Computed values

| formula | space group | system | method | remark | result |
|---|---|---|---|---|---|
| TaRhCo2 | P4/mmm | +1.5% biaxial strain in the (100) plane | PET-OMat-S (machine-learned potential) | - | lowest zone-center optical phonon frequency (negative if imaginary) 123.0 cm⁻¹ |
| ordered Ga₀.₅Al₀.₅P | Pmc2₁ | +2.4% uniaxial strain along [001] | PBEsol | - | lowest zone-center optical phonon frequency (negative if imaginary) 76.08 cm⁻¹; average high-frequency dielectric constant 9.499; long-wavelength refractive index n∞ averaged over polarisation directions 3.082 |
| GaIn₅As₆ | P4̄m2 | at 0.5 GPa | r2SCAN | - | lowest zone-center optical phonon frequency (negative if imaginary) 40.55 cm⁻¹ |
| Ca₃Na₂Te₄ | P4̄3m | - | PET-OMAD-S (machine-learned potential) | - | lowest zone-center optical phonon frequency (negative if imaginary) 37.63 cm⁻¹ |
| elemental sulfur (S) | P3₂21 | - | PET-MAD-S 1.6 (machine-learned potential) | doubtful: it relaxed to a cell whose proportions differ from the given one's by over 8% | lowest zone-center optical phonon frequency (negative if imaginary) 93.26 cm⁻¹ |
| W₂GeSiO₈ | Pmmm | - | PET-OMAD-S (machine-learned potential) | - | lowest zone-center optical phonon frequency (negative if imaginary) -168.5 cm⁻¹ |
| molybdenum monophosphide (MoP) | P6̄m2 | -1.2% biaxial strain in the (0001) plane | optB88-vdW | - | lowest zone-center optical phonon frequency (negative if imaginary) 396.0 cm⁻¹ |
| GeSiO4 | C2221 | -0.5% biaxial strain in the (010) plane | MACE-MPA-0 (machine-learned potential) | - | lowest zone-center optical phonon frequency (negative if imaginary) 50.51 cm⁻¹ |
| Ni₂Fe | I4/mmm | - | SevenNet-l3i5 (machine-learned potential) | - | lowest zone-center optical phonon frequency (negative if imaginary) 158.9 cm⁻¹ |
| CdMnS2 | P-3m1 | - | PBEsol | not the ground state | lowest zone-center optical phonon frequency (negative if imaginary) 73.68 cm⁻¹ |
| ordered In₀.₇₅Ga₀.₂₅As | R3m | +1.6% biaxial strain in the (0001) plane, other dimensions held | MACE-MPA-0 (machine-learned potential) | - | lowest zone-center optical phonon frequency (negative if imaginary) 37.14 cm⁻¹ |
| ordered Ge₀.₇Si₀.₃ | R3m | - | GFN1-xTB (tight binding) | - | lowest zone-center optical phonon frequency (negative if imaginary) 42.70 cm⁻¹ |